First-principles data

With HISS, we obtain for NaAlSe2 in C2/c, no. 15 a volume of 25.2 Å³ per atom.

With HSE12s, we obtain for MgCdCuInSe4 in Cm, no. 8 a volume of 26.3 Å³ per atom.

With HSE, we obtain for KVI3 in P6_3/mmc, no. 194 (remark: not the ground state) a volume of 39.2 Å³ per atom.

Calculations on ordered ZnS0.5Te0.5 in R3m, no. 160 with PET-OMat-S (machine-learned potential) yield a volume of 24.7 Å³ per atom.